CuRh2O4 in I4_1/amd, no. 141 by DFT-r2SCAN → shear modulus 47.7 GPa, modulus of elasticity 131 GPa, ν 0.38, mass per unit volume 7.27 g/cc, bulk modulus −V(∂P/∂V) 162 GPa, universal anisotropy 0.68
InPS4 in I-4, no. 82 by DFT-r2SCAN → shear modulus 13.1 GPa, modulus of elasticity 32.9 GPa, ν 0.25, mass per unit volume 3.04 g/cc, bulk modulus −V(∂P/∂V) 21.5 GPa, universal anisotropy 1.7 [experimental value: density = 3.177 g/cm³ (tetragonal, calculated from X-ray cell)]
yttrium hexacyanocobaltate (YCo(CN)6) in P6_3/mmc, no. 194 by DFT-r2SCAN → shear modulus 15.7 GPa, modulus of elasticity 43.0 GPa, ν 0.37, mass per unit volume 1.63 g/cc, bulk modulus −V(∂P/∂V) 54.3 GPa, universal anisotropy 4.8
Nb3Te2 in I4/mmm, no. 139 by r2SCAN+rVV10 → shear modulus 32.5 GPa, modulus of elasticity 83.5 GPa, ν 0.29, mass per unit volume 7.86 g/cc, bulk modulus −V(∂P/∂V) 51.4 GPa, universal anisotropy 6.1